Computed values

compound & symmetry & method & formation energy from the elements [eV atom⁻¹] \\
\hline
K1 S2 Sn1 & P6$_3$/mmc & rev-vdW-DF2 & -0.79 \\
Au1 Co2 Cu1 O4 & R$\bar{3}$m & r2SCAN+U & -0.96 \\
BaCu2O4 & I41/a & HSE06+D3 & -1.18 \\
Ge1 Mg2 Ni3 & R$\bar{3}$m & r2SCAN+rVV10 & -0.35 \\